Calculated properties

1. CuSrSbSeS2 (Pmn21): r2SCAN+rVV10 bulk modulus 35 GPa
2. Pb6S5 (C2/m): r2SCAN+rVV10 volume 27.2 Å³ per atom
3. BeGaAlO4 (Imma): DFT (r2SCAN) shear modulus 144 GPa, Young's modulus 355 GPa
4. Mg4Ba3Si4 (Immm), (0 1 1) surface: DFT (r2SCAN) surface energy 0.66 J/m²
5. Pb2ZnSi2O7 (Fddd): DFT (r2SCAN) static permittivity 25.1
6. Al2Zn3Ca (P6/mmm): DFT (r2SCAN) energy of formation -0.20 eV per atom
7. Ba6SrCuSn8O24 (Pmm2): r2SCANh calculated band gap 2.46 eV
8. CrSrF4 (I4/mcm): r2SCAN+rVV10 (remark: or more) distance from the holes' edge to the other spin's 3 eV
9. RhRu7B16 (Imm2): DFT (r2SCAN) net moment 0.00 μB per atom
10. BiSbSiO5 (P21): DFT (r2SCAN) density 5.27 g/cm³, energy above competing phases 72 meV/atom, cohesive energy 4.91 eV/atom
11. Ti3Hf2MgN6 (C2/m), pair: Hf Ti: PET-MAD, in a cluster expansion on structures that the potential relaxed and DFT didn't disordering temperature by a learned potential's cluster expansion 210 K, temperature of full disorder by a learned potential's cluster expansion 2710 K, share of antisites at 1000 K by a learned potential's cluster expansion 45.5 %, ordering energy by a learned potential's cluster expansion 9 meV per atom
12. ZnWN2 (P63mc): hybrid DFT (HSE06) calculated band gap 0.63 eV
13. PtNiTa (I4mm), (1 1 0) surface, spin polarization neglected: DFT (r2SCAN) work function 4.90 eV
14. Cd3BO3N (R3m): hybrid DFT (HSE06) calculated band gap 1.42 eV
15. Au4Cu55Si7 (P-1), (0 0 1) surface: DFT (r2SCAN) work function 4.86 eV
16. tetragonal BiOI: r2SCAN+rVV10 shear modulus 22 GPa, Young's modulus 56 GPa